First-principles data

NiPdP, (100) thin film, ~14 Å thick, indexed on the ordered crystal's axes, outermost Ni replaced by Pt | PBEsol | calculated band gap 0.00 eV
WMoS4 (Pc) | MS-PBEl (remark: doubtful) | electron effective mass 0.66 m_0
MnAu5Al (P4/mmm), neutral Au-on-Mn antisite, 28-atom cell, from the pure elements | r²SCAN+rVV10 | ΔE_f 0.90 eV
HgZn4S2Te3 (Cm), (010) surface, 8.3 Å film | PBEsol | specific surface energy 0.26 J m-2
Bi2SbGaTe6, arsenic substituting for tellurium (site 5 of 6) in a sheet, 1 out of 12 | optPBE-vdW (remark: doubtful) | workfunction 5.36 eV
PtTiO4 (I4_1md, no. 109), (1 1 0) surface, slab thickness = 13.8 Å | HSE06 | E_vac − E_VBM 8.01 eV
Os2Mn8SiGe (C2/m, no. 12) | HSEsol | calculated band gap 0.00 eV
MnCa2N3 (P-1, no. 2), (0 0 1) surface, slab thickness = 5.8 Å | PBEsol+SOC | E_vac − E_VBM 2.91 eV
SnV3O8 (P2, no. 3), tantalum substituting for vanadium (site 2 of 3), 1 out of 6 | r2SCAN | a-axis length 4.573 angstrom | b-axis lattice constant 5.542 angstrom | lattice constant c 4.989 angstrom | mean distance between the dopant and its 6 nearest neighbours 1.976 angstrom | volume change per atom 2.747 %
Al3Nb2Hf4C3 (C2/c, no. 15), neutral carbon vacancy (site 2 of 2), calculated in a cell of 24 atoms | AM05 | electronic DOS in a window of about ±0.4 eV centered on the Fermi energy 0.509 states/eV per atom
BiInO2, (10-10) thin film, ~9 Å thick, indexed on the ordered crystal's axes, outermost Bi replaced by As | HSE06 | electronic DOS in a window of about ±0.2 eV centered on the Fermi energy 0.181 states/eV per atom
Co2Ir3Ru2 (C2/m, no. 12), (1 0 0) surface, slab thickness = 4.3 Å | HSE06 (remark: doubtful: the run may have ended in a false, metastable or unconverged electronic or spin state) | workfunction 4.47 eV
AlIn4P5 (I-4m2, no. 119) | PBEsol | orientationally averaged effective hole mass (harmonic average) 0.175 m_0 | isotropic shear modulus μ (Hill approximation) 34.64 GPa | Hill-averaged Young's modulus 89.30 GPa | elastic constant C11 125.0 GPa | elastic constant C12 32.37 GPa
Ca3Ba3As2P4 (P-62m, no. 189), neutral barium vacancy, 36-atom supercell, referenced to the pure elements | r2SCAN | ΔE_f 4.40 eV
SnHf2Se6 (C2/m, no. 12), neutral selenium vacancy (next to 3 Hf), 27-atom supercell, referenced to the pure elements | rVV10 | ΔE_f 2.01 eV
Bi3Hf2Sb3 (Cm, no. 8) | PET-OMat-S (machine-learned potential) | isotropic shear modulus μ (Hill approximation) 24.27 GPa | Hill-averaged Young's modulus 64.70 GPa | highest phonon frequency at q = 0 for the cell used in the calculation 141.8 1/cm | mixing energy relative to HfBi3 and HfSb3 in the Cmcm structure 7.375 meV/atom | Poisson's ratio (Voigt–Reuss–Hill average) 0.333 | polycrystalline longitudinal elastic wave velocity v_l 3.052 km/s
Mn3Ge (P6_3/mmc, no. 194), (10-11) surface, slab thickness = 9.0 Å | PET-OMat-S (machine-learned potential) | specific surface energy 1.92 J m-2
Cu2NiFe (P4mm, no. 99), (1 1 0) surface, slab thickness = 7.1 Å | rMS-RPBEl (remark: doubtful: it includes the strain energy of another functional's geometry) | specific surface energy 1.94 J m-2
Ga2Te3 (I41md), Ti substituting for Ga, 1 in 12 | AM05 (remark: doubtful: it includes the strain energy of another functional's geometry) | substitution energy E_sub 0.14 eV
BaMg2Si2 (I4/mmm), La substituting for Ba, 1 in 5 | r2SCAN | substitution energy E_sub -0.16 eV
BaUSi2O8 (Cmcm), neutral O vacancy (site 2 of 5), 24-atom cell, from the pure elements | SevenNet-l3i5 (machine-learned potential) | ΔE_f 3.74 eV
Ag3La2GaO6 (C2/m) | HSE06 | density 6.375 g/cm3 | average nearest-neighbor distance ⟨d_NN⟩ 2.107 angstrom | a-axis length 6.106 angstrom | b-axis lattice constant 10.63 angstrom | lattice constant c 6.487 angstrom | conventional unit-cell parameter β 108.3 °
Zr2PdZn2 (P4/mbm), neutral H interstitial, 30-atom cell | GAM | electronic DOS in a window of about ±0.4 eV centered on the Fermi energy 0.818 states/eV per atom
Ta3MgB8 (P6/mmm, no. 191), neutral hydrogen interstitial defect, calculated in a cell of 48 atoms | r²SCAN+SOC | electronic DOS in a window of about ±0.4 eV centered on the Fermi energy 0.207 states/eV per atom